Crystal & System & Method & Remark & Result \\
\hline
amorphous In-Ga-O with In:Ga = 1:2 & O atom (neighbours Ga at 1.86 Å (which has 4 O), Ga at 1.90 Å (5 O), In at 2.07 Å (5 O); 3.8 Å from the defect) at an O vacancy (charge 0; the missing O was bonded to 1 In and 2 Ga; nearest metals Ga at 1.7 Å, In at 1.8 Å, Ga at 2.4 Å, Ga at 3.4 Å and Ga at 3.4 Å) & r²SCAN with half a core hole & such values missed their lab check; a learned potential made the glass; it may ionize in a larger cell & change in oxygen K-edge X-ray absorption onset energy from that of the same atom without the defect 0.26 eV; change in oxygen K-edge X-ray absorption centroid energy from that of the same atom without the defect -0.15 eV \\
amorphous multicomponent oxide with In, Ga and Zn cations in a mole ratio of 1:1:4 & O atom (of a hydroxyl; neighbours Zn at 2.03 Å (which has 4 O), Zn at 2.12 Å (5 O), In at 2.14 Å (5 O); H at 0.995 Å; 1.0 Å from the defect) at interstitial H (charge +1; as a hydroxyl; nearest metals Zn at 2.4 Å, Zn at 2.4 Å, Zn at 2.4 Å, Zn at 2.6 Å and In at 2.7 Å) & LAK with a full core hole on r²SCAN geometries & such values missed their lab check; a learned potential made the glass; includes a lasting rearrangement of the glass & change in oxygen K-edge X-ray absorption onset energy from that of the same atom without the defect 1.68 eV; change in oxygen K-edge X-ray absorption centroid energy from that of the same atom without the defect 1.17 eV \\
non-crystalline In$_{2}$O$_{3}$ & O atom (of a hydroxyl; neighbours In at 2.19 Å (which has 6 O), In at 2.32 Å (6 O), In at 2.43 Å (7 O); H at 0.976 Å; 0.98 Å from the defect) at interstitial H (charge +1; as a hydroxyl; nearest metals In at 2.4 Å, In at 2.7 Å, In at 2.7 Å, In at 2.8 Å and In at 2.8 Å) & LAK with a full core hole on r²SCAN geometries & such values missed their lab check; a learned potential made the glass & change in oxygen K-edge X-ray absorption onset energy from that of the same atom without the defect 2.09 eV; change in oxygen K-edge X-ray absorption centroid energy from that of the same atom without the defect 1.12 eV \\
amorphous Ga-Zn oxide (Ga:Zn = 1:1) & O atom (neighbours Ga at 1.85 Å (which has 3 O), Ga at 1.88 Å (4 O), Zn at 1.92 Å (3 O); 2.8 Å from the defect) at an O vacancy (charge 0; the missing O was bonded to 2 Ga and 2 Zn; nearest metals Zn at 1.7 Å, Ga at 1.8 Å, Ga at 1.8 Å, Zn at 2.6 Å and Zn at 3.1 Å) & LAK with a full core hole on r²SCAN geometries & such values missed their lab check; a learned potential made the glass & change in oxygen K-edge X-ray absorption onset energy from that of the same atom without the defect -0.31 eV; change in oxygen K-edge X-ray absorption centroid energy from that of the same atom without the defect 0.05 eV \\
amorphous In-Ga oxide (In:Ga = 3:1) & O atom (of a hydroxyl; neighbours In at 2.16 Å (which has 5 O), In at 2.36 Å (7 O), In at 2.47 Å (6 O); H at 0.979 Å; 0.98 Å from the defect) at interstitial H (charge +1; as a hydroxyl; nearest metals In at 2.7 Å, In at 2.7 Å, In at 2.8 Å, In at 2.9 Å and In at 3.0 Å) & LAK with a full core hole on r²SCAN geometries & such values missed their lab check; a learned potential made the glass; includes a lasting rearrangement of the glass & change in oxygen K-edge X-ray absorption onset energy from that of the same atom without the defect 1.88 eV; change in oxygen K-edge X-ray absorption centroid energy from that of the same atom without the defect 1.11 eV \\
amorphous In-Ga-Zn oxide (In:Ga:Zn = 3:1:1) & O atom (neighbours Ga at 1.91 Å (which has 4 O), Zn at 2.05 Å (4 O), In at 2.27 Å (5 O), In at 2.32 Å (5 O); 2.73 Å from the defect) at an O vacancy (charge 0; the missing O was bonded to 3 In; nearest metals In at 1.7 Å, In at 1.9 Å, In at 2.0 Å, In at 3.6 Å and Zn at 3.7 Å) & r²SCAN with a full core hole & such values missed their lab check; a learned potential made the glass & change in oxygen K-edge X-ray absorption onset energy from that of the same atom without the defect -0.48 eV; change in oxygen K-edge X-ray absorption centroid energy from that of the same atom without the defect -0.10 eV \\
amorphous In-Ga-O with In:Ga = 2:1 & O atom (of a hydroxyl; neighbours In at 2.17 Å (which has 6 O), In at 2.19 Å (6 O), In at 2.24 Å (6 O); H at 1.013 Å; 1.01 Å from the defect) at interstitial H (charge +1; as a hydroxyl; nearest metals In at 2.4 Å, In at 2.6 Å, In at 2.7 Å, In at 2.7 Å and Ga at 2.9 Å) & r²SCAN with a full core hole & such values missed their lab check; a learned potential made the glass & change in oxygen K-edge X-ray absorption onset energy from that of the same atom without the defect 2.01 eV; change in oxygen K-edge X-ray absorption centroid energy from that of the same atom without the defect 1.07 eV \\
amorphous In-Ga oxide (In:Ga = 1:1) & O atom (neighbours Ga at 1.84 Å (which has 4 O), Ga at 1.84 Å (4 O), In at 2.16 Å (6 O); 3.86 Å from the defect) at an O vacancy (charge 0; the missing O was bonded to 1 In and 2 Ga; nearest metals Ga at 1.4 Å, In at 1.9 Å, Ga at 2.2 Å, In at 3.6 Å and Ga at 3.7 Å) & r²SCAN with a full core hole & such values missed their lab check; a learned potential made the glass & change in oxygen K-edge X-ray absorption onset energy from that of the same atom without the defect 0.45 eV; change in oxygen K-edge X-ray absorption centroid energy from that of the same atom without the defect 0.14 eV \\
amorphous In-Ga-O with In:Ga = 1:5 & O atom (of a hydroxyl; neighbours Ga at 1.96 Å (which has 5 O), In at 2.15 Å (6 O); H at 0.995 Å; 1.0 Å from the defect) at interstitial H (charge +1; as a hydroxyl; nearest metals Ga at 2.4 Å, Ga at 2.5 Å, In at 2.5 Å, Ga at 2.8 Å and Ga at 2.9 Å) & r²SCAN with half a core hole & such values missed their lab check; a learned potential made the glass & change in oxygen K-edge X-ray absorption onset energy from that of the same atom without the defect 1.77 eV; change in oxygen K-edge X-ray absorption centroid energy from that of the same atom without the defect 1.22 eV \\
amorphous multicomponent oxide with In, Ga and Zn cations in a mole ratio of 1:2:1 & O atom (of those within 4 Å) whose 1s level changes most at an O vacancy (charge 0) & r²SCAN with half a core hole & such values missed their lab check; a learned potential made the glass; some sites include a lasting rearrangement of the glass & E$_{onset}$(defect) − E$_{onset}$(defect-free) for the O K edge of the same atom, averaged over the 4 sites bound to 1 In and 2 Ga -0.35 eV; per-atom defect-induced shift of the O K-edge onset, averaged over the 9 O sites coordinated by 1 In, 1 Ga and 1 Zn -0.28 eV; per-atom defect-induced shift of the O K-edge onset, averaged over the 3 O sites coordinated by 1 In, 1 Ga and 2 Zn -0.42 eV; O K-edge absorption centroid shift relative to the same atom without the defect, averaged over 32 sites -0.07 eV; shift in the centre of gravity of the O K-edge absorption with respect to the same atom in the absence of the defect, minimum across 32 sites -0.53 eV; defect-induced shift of the O K-edge XAS centroid for the same atom (highest of 32 sites) 0.74 eV \\
amorphous multicomponent oxide with In, Ga and Zn cations in a mole ratio of 3:2:1 & O atom (of a hydroxyl; neighbours In at 2.26 Å (which has 6 O), In at 2.28 Å (7 O), In at 2.39 Å (6 O), In at 2.54 Å (6 O); H at 0.981 Å; 0.98 Å from the defect) at interstitial H (charge +1; as a hydroxyl; nearest metals In at 2.6 Å, In at 2.7 Å, In at 2.7 Å, Ga at 2.8 Å and In at 3.0 Å) & LAK with a full core hole on r²SCAN geometries & such values missed their lab check; a learned potential made the glass & change in oxygen K-edge X-ray absorption onset energy from that of the same atom without the defect 2.16 eV; change in oxygen K-edge X-ray absorption centroid energy from that of the same atom without the defect 1.02 eV \\
amorphous multicomponent oxide with In, Ga and Zn cations in a mole ratio of 2:3:1 & O atom (of a hydroxyl; neighbours Ga at 2.03 Å (which has 5 O), Ga at 2.05 Å (6 O), Ga at 2.28 Å (6 O); H at 0.978 Å; 0.98 Å from the defect) at interstitial H (charge +1; as a hydroxyl; nearest metals Ga at 2.4 Å, Ga at 2.5 Å, In at 2.7 Å, Ga at 2.9 Å and Ga at 3.0 Å) & LAK with a full core hole on r²SCAN geometries & such values missed their lab check; a learned potential made the glass & change in oxygen K-edge X-ray absorption onset energy from that of the same atom without the defect 1.63 eV; change in oxygen K-edge X-ray absorption centroid energy from that of the same atom without the defect 0.54 eV \\